Simulation summary

Formula; Symmetry; System; Theory; Hole effective mass (harmonic mean over directions) [m_0]; E(ε) − E(0) [meV/atom]; Tension-positive uniaxial stress [GPa]
SnZrGeSi3N8; R3m, No. 160; -1.2% axial strain in the [0001] direction; GGA-PBEsol; 0.705; 1.722; -4.361